Calculated properties

Crystal  Space group  System  Theory  Remark  Result
splitting of Mo(C2H5)Cl3* into co-products MoCl3* and C2H5* on the (110) face of molybdenum  -  -  harmonic transition-state theory on RPBE//rev-vdW-DF2  a bond is so stretched that an adsorbate may be little more than its pieces; only an estimate, as no saddle converged  log10(k_1/s⁻¹), forward step, T = 200 °C 9.9; log10(k_1/s⁻¹), forward step, T = 300 °C 10.4; log10(k_1/s⁻¹), forward step, T = 400 °C 10.8
HfO2  Pca21  C migration by the interstitial mechanism, path: the lowest for long-range travel along one line, charge -2  DFT (r2SCAN)  a rival form or path lies close; it may have changed its form; not checked against measurements  migration energy at +2% biaxial strain in the (001) plane 0.809 eV
β-Si3N4 (0001) surface with NH2 and NH densities of 6.0 and 6.0 nm⁻², respectively  -  reaction N-MoCl4* + NH3 → N-MoCl3(NH2)* + HCl (co-reactant's ligand exchange; following N-H* + MoCl5 → N-MoCl4* + HCl; the grafted Mo is bonded to one N of the surface; one surface proton has also moved), lateral cell area of 1.50 nm²  rev-vdW-DF2//r²SCAN+rVV10  not checked against measurements; other bonds change too  E(separated products) − E(separated reactants) 0.65 eV; E(adsorbed products) − E(separated reactants), before desorption -0.01 eV; energy cost of desorbing the gaseous product from the surface 0.66 eV
quartz (silicon(IV) oxide)  P3_221  Na at an interstitial site (Na_i), global-minimum configuration found for each charge state  DFT (r2SCAN)  not checked against measurements  lowest principal value of the elastic dipole tensor for q = +1, E_F = E_VBM (positive = expansive) 0.8 eV; elastic dipole P_mid (intermediate eigenvalue, positive for outward expansion of the crystal), charge +1, E_F = VBM 1.0 eV; largest elastic dipole eigenvalue at charge +1, Fermi energy at the valence-band maximum (positive if the lattice expands) 8.1 eV
cobalt monosilicide  P2_13  free-standing 1.24 nm thick (110) film, slab of 24 atomic layers with two silicon-terminated surfaces, each cleaved 0.58 Å above the subsurface Co/Si layer  PBEsol on rescaled r²SCAN geometries  this method missed its lab check on elements' work functions  workfunction ϕ 5.03 eV
SbH3 adsorbed on the bare (111) facet of Cu  -  undissociated, 1.14 molecules/nm²  rev-vdW-DF2  at best metastable, as a reacted form is lower in r2SCAN+rVV10  shortest bond from adsorbate Sb to surface Cu 2.55 Å
polar orthorhombic (Pca21) ZrO2 with Ni on 9.38% of the cation sites and compensating vacancies on 4.69% of the O sites  -  stress-free, one quasi-random Zr29Ni3O61 cell  DFT (r2SCAN)  -  mean static dielectric constant at fixed strain 29.3; ε_11^S (static, a = long axis) 21.8; ε_b at fixed strain (static) 26.5; static dielectric tensor component ε_33 at fixed strain, with 3 along the polar axis c 39.5
the gas-phase reaction TiF4(NCMe) → TiF4 + MeCN  -  NCMe: acetonitrile  a collision-limit estimate on PBE0-D3(BJ)  not checked against measurements  upper-bound log10 k(p→∞) at 200 °C, with k in s⁻¹ 11.7; upper-bound log10 k(p→∞) at 300 °C, with k in s⁻¹ 12.6
missing O atom with Cl added, near the boundary of amorphous SiO2 on amorphous InGaZnO4 (model 2)  -  z = 0.5 Å into amorphous InGaZnO4, with z = 0 at interface 1  HISS  one site in one model; includes a wider rearrangement of the stack; not checked against measurements  Cl binding energy at fixed charge state q = +1 (free-atom reference, positive = bound) 4.33 eV; energy required to remove the Cl atom to a free atom, with the Fermi level at the CBM of amorphous InGaZnO4 3.87 eV
MoO(NH3)(OH) bound to the (001) face of β-Mo2N terminated by both molybdenum and nitrogen  -  -  RPBE//rev-vdW-DF2  the same calculation in rev-vdW-DF2 missed its lab check  formation energy taking Mo(s), NH3(g), H2O(g) and H2(g) as the reference states -1.80 eV
wurtzite GaN co-doped with Zn (8.33% of cation sites) and Ta (4.17% of cation sites)  -  0 GPa, one Ga42Zn4Ta2N48 quasirandom supercell, spatially uniform +P to −P switching through P6_3/mmc  r²SCAN+rVV10  not checked against measurements  polarization switching barrier 415.3 meV per formula unit; energy offset of the reversed-polarization state from the starting state, without dopant migration 2.2 meV per formula unit; c-axis spontaneous polarization, half the polarization change on switching 132.2 μC/cm2
Ti-doped t-HfO2 (P42/nmc, 6.25% Ti on cation sites)  -  epitaxial constraint: polar phase (001), biaxial strain 0%, orientation of lowest energy for this phase, 1 SQS, Hf30Ti2O64  DFT (r2SCAN)  the same calculation in r2SCAN+rVV10 missed its lab check; the tetragonal cell is distorted, and is tetragonal only on average  mean static dielectric constant at fixed strain 35.0; out-of-plane static dielectric constant (constant strain, c axis in plane) 43.5; smallest principal static relative permittivity, strain-clamped 18.7; intermediate principal low-frequency dielectric constant at constant strain, ionic plus electronic 35.8; largest principal low-frequency dielectric constant, clamped (fixed strain) 50.6
otherwise H-saturated Ge(001)(2×1)  -  reaction Si2H6(g) → SiH3* + SiH3* (dissociative adsorption) at the two atoms of one dimer (bare Ge and bare Ge), lateral cell area of 2.56 nm²  transition-state theory on HSE06-D3(BJ)//r²SCAN+rVV10 with a ωB97M-V cluster correction  r2SCAN+rVV10 missed its lab check on barriers  log10 of the rate in s⁻¹ per unoccupied site for gas-phase reactant at 1 Torr crossing the barrier at 300 °C 2.5; log10 of the rate in s⁻¹ per unoccupied site for gas-phase reactant at 1 Torr crossing the barrier at 400 °C 2.4; log10 of the rate in s⁻¹ per unoccupied site for gas-phase reactant at 1 Torr crossing the barrier at 500 °C 2.3; log₁₀ of the first-order rate constant for reaction from the adsorbed state, in s⁻¹, at 300 °C 8.7; log₁₀ of the first-order rate constant for reaction from the adsorbed state, in s⁻¹, at 400 °C 9.1; log₁₀ of the first-order rate constant for reaction from the adsorbed state, in s⁻¹, at 500 °C 9.5
silicon-rich hydrogenated amorphous silicon nitride (SiN:H) with 13% H (modelled as Si52N56H16)  -  reaction Si-N + H2O → Si-OH + H-N of one molecule with one Si-N bond, at one 1.78 Å bond picked for a low transition state, with the attacked Si bonded to 3 N and 1 Si, and the leaving N to 3 Si at angles of 103° and 113° to the bond  r²SCAN+rVV10  this method missed its lab check on reaction energies; the glass is a bond-switching model  reaction free energy (25 °C, 1 bar of each gas) -0.39 eV; reaction free energy (400 °C, 1 bar of each gas) 0.23 eV; reaction free energy (900 °C, 1 bar of each gas) 1.01 eV
GaN in the wurtzite structure  -  film orientation (0001), biaxial strain ε = -2%  G0W0@r²SCAN on r²SCAN+rVV10 geometries  the same calculation in HSE06 missed its lab check  theoretical VBM–CBM gap 3.72 eV
AlN(0001), with NH2 on three in four of the top Al atoms and NH3 on the rest  -  reaction N-H* + HfCp(OMe)3 → N-Hf(C5H5)(OMe)2* + MeOH (HfCp(OMe)3 = (cyclopentadienyl)trimethoxohafnium), 1.00 nm² cell  r²SCAN+rVV10  this method missed its lab check on barriers; a lower path may exist; the polar slab has an unscreened field  activation energy from the adsorbed state 1.26 eV; apparent barrier (transition state vs. separated reactants) 0.46 eV
SiO2 on Si(001) under 1.5% biaxial compression  -  Si dangling bond (backed by two Si and one O) (charge 0; spin moment 1 μB; 0.8 Å into the Si from the interface; nearest its centre are Si at 0.0 Å, O at 1.6 Å and Si at 2.3 Å) in a stack  PBEsol on HSE06 geometries  atoms' shifts narrowly missed their lab check; one small model of the interface  initial-state shift in the 1s binding energy of one oxygen atom caused by the defect centered 3.7 Å away 0.02 eV; defect-induced initial-state Si 2p binding-energy shift averaged over 2 atoms 3.7 Å from the defect center (lower-valued of 2 site types at that distance) -0.03 eV; initial-state contribution to the defect-induced Si 2p binding-energy shift ΔE_B of an individual atom 3.7 Å from the defect center (algebraically higher of 2 distinct shifts at that distance) 0.05 eV; mean initial-state Si 2p core-electron binding energy shift (ΔCEBE) induced by the defect on 3 atoms lying 3.8 Å from its centre 0.01 eV; initial-state shift in the 1s binding energy of one oxygen atom caused by the defect centered 3.8 Å away 0.02 eV; initial-state shift in the 1s binding energy of one oxygen atom caused by the defect centered 3.9 Å away -0.04 eV
first-layer C_Si antisite with one dangling bond and three C nearest neighbors close to the SiO2 interface on the polar surfaces of 4H-SiC (model 4)  -  0.9 Å into the 4H-SiC from interface 1, the Si face, (0001), of 4H-SiC against SiO2, total charge 0, reaction: C-H + HF → C-F + H2  r²SCAN+rVV10  one path at one site in one model; an end point may not be fully relaxed; not checked against measurements  IS energy vs. isolated neutral passivated site + HF(g) -0.11 eV; E_FS relative to isolated neutral passivated site + HF(g) 0.85 eV; ΔE of reaction, isolated reactants to isolated products 0.77 eV
TiC  Fm-3m  interstitial Mn  PBEsol on r²SCAN geometries  not checked against measurements  solution energy of Mn relative to bulk Mn 6.32 eV
Ru(0001) slab with an ordered (2×2) overlayer of O adatoms in threefold hcp positions (¼ monolayer)  -  surface Ru atom (bonded to H, O and 9 Ru; 1.1 Å below the adsorbate-free surface's top heavy atom; one of 2 alike) beside reacted SiH2Cl2 (split into ClHSi (on O and Ru), H (on Ru) and Cl (on Ru)), at a coverage of 0.99/nm²  r²SCAN ΔSCF on r²SCAN+rVV10 geometries  its lab check passed, but had no case like this; other products may be lower  Ru 3d5/2 binding energy (referenced to the Fermi level, calibrated to one measured line) 280.01 eV; ΔBE(Ru 3d5/2) vs. the substrate peak 0.01 eV; Ru 3d5/2 core-level shift excluding final-state screening, relative to the same line of the substrate 0.10 eV; final-state term of ΔE_B(Ru 3d5/2) relative to the substrate peak -0.09 eV
monoclinic (P21/c) Hf0.5Zr0.5O2 with Al on 3.12% of the cation sites, Ga on 3.12% of the cation sites and compensating vacancies on 1.56% of the O sites  -  stress-free, one quasi-random Hf15Zr15AlGaO63 cell  r²SCAN+rVV10  -  mean static dielectric constant at fixed strain 18.3; smallest principal static relative permittivity, strain-clamped 15.3; intermediate principal low-frequency dielectric constant at constant strain, ionic plus electronic 19.1; largest principal low-frequency dielectric constant, clamped (fixed strain) 20.5
amorphous InGaZnO4  -  O atom (bonded to 1 In, 1 Ga and 2 Zn; 3.16 Å from the defect) at an O vacancy holding one H (charge +1; as H on metal; the missing O was bonded to 1 In and 2 Zn; nearest metals Zn at 2.0 Å, In at 2.1 Å, Zn at 2.3 Å, Ga at 2.8 Å and Ga at 3.0 Å)  DFT (r2SCAN)  not checked against measurements; a learned potential made the glass; without the cell's charged background, about 0.2 eV higher per unit of positive charge; with the core hole its sign may differ  initial-state ΔBE(O 1s) vs. the O mean in the defect-free film 0.79 eV; change in the atom's initial-state O 1s binding energy on introducing the defect 0.26 eV
isolated neutral Nb–La atom pair  -  lowest electronic state found, classical scattering, repulsive part of the potential, vs. center-of-mass energy  scalar-relativistic ωB97M-V  not checked against measurements  momentum-transfer cross section at 100 eV 5.36 Å²; momentum-transfer cross section at 300 eV 3.49 Å²; momentum-transfer cross section at 1000 eV 1.93 Å²; momentum-transfer cross section at 3000 eV 1.05 Å²
gas-phase ion-pair formation e⁻ + SrCp → Sr⁺ + Cp⁻ + e⁻  -  -  B2GP-PLYP-D3(BJ)//ωB97X-D3(BJ)  not checked against measurements  thermochemical threshold at 0 K 6.87 eV